Computed values

Mg2LaPd2 (space group I4/mmm, tetragonal)
functional: vdW-DF-cx
N(E) within ~0.2 eV of EF: 0.468 states/eV per atom

rutile IrO2, -1.5% uniaxial strain parallel to [001]
functional: MS-B86bl
N(E) within ~0.2 eV of EF: 0.488 states/eV per atom
strain energy: 3.764 meV/atom
uniaxial tensile stress (negative in compression): -7.249 GPa

InNiSn (space group P4/nmm, tetragonal)
functional: hybrid DFT (HSE06)
N(E) within ~0.2 eV of EF: 0.252 states/eV per atom

ZrCu2Ga (space group Fm-3m, cubic)
functional: DFT (LDA)
N(E) within ~0.2 eV of EF: 0.288 states/eV per atom
mean Fermi speed: 7.595 10⁵ m/s

Mo4ZnSiC2 (space group P-6m2, hexagonal), using the Mo4ZnGaC2 cell parameters
functional: DFT (r2SCAN)
remark: doubtful: the average over energy may be far from the value at the Fermi level itself, and can even change the other way
N(E) within ~0.2 eV of EF: 0.463 states/eV per atom

ZrSnSe3Te (space group P3m1, trigonal)
functional: rVV10
N(E) within ~0.2 eV of EF: 0.289 states/eV per atom
isotropic shear modulus μ (Hill approximation): 12.71 GPa
Hill-averaged Young's modulus: 33.58 GPa
single-crystal elastic constant C11: 77.92 GPa
single-crystal elastic constant C12: 28.61 GPa
single-crystal elastic constant C13: 13.88 GPa

TaNbV4 (space group F-43m, cubic)
functional: MS2
remark: doubtful: the average over energy may be far from the value at the Fermi level itself, and can even change the other way
N(E) within ~0.2 eV of EF: 1.518 states/eV per atom

PtAu2Zn (space group P4/mmm, tetragonal), using the NiAu2Zn cell parameters
functional: WC
N(E) within ~0.2 eV of EF: 0.268 states/eV per atom

CuAl4Si (space group R-3m, rhombohedral)
functional: hybrid DFT (HSE06)
N(E) within ~0.2 eV of EF: 0.261 states/eV per atom

Ba2Al7Sn (space group P-4m2, tetragonal), using the Ba2Al7Ge cell parameters
functional: hybrid DFT (HSE06)
N(E) within ~0.2 eV of EF: 0.199 states/eV per atom

CoSi (space group Pnma)
functional: DFT-PBEsol
N(E) within ~0.2 eV of EF: 0.594 states/eV per atom

LaZnAuAg (space group R3m, rhombohedral)
functional: HSE03
N(E) within ~0.2 eV of EF: 0.674 states/eV per atom
mean Fermi speed: 5.232 10⁵ m/s